GeS2 glass, reaction S-S + NH3 → S-NH2 + H-S of one molecule with one S-S bond, at one 2.05 Å bond picked for a low transition state and for a low product, with the attacked S bonded to 1 S and 1 Ge, and the leaving S to 1 S and 1 Ge at an angle of 104° to the bond, before the molecule comes; r2SCAN+rVV10 (remark: a learned potential made the glass); Bader charge of the attacked S: -0.31 e; Bader charge of the leaving S: -0.31 e